Computed values

Te at the Σ5 (310)[001] symmetric tilt grain boundary in fcc Cu, most stable site, one solute atom per 0.81 nm² by r2SCAN meta-GGA => distance between the tellurium solute and its closest copper neighbor 2.69 Å, Bader partial charge of the Te impurity atom -0.09 e, site volume of the Te solute from Voronoi tessellation 15.5 Å^3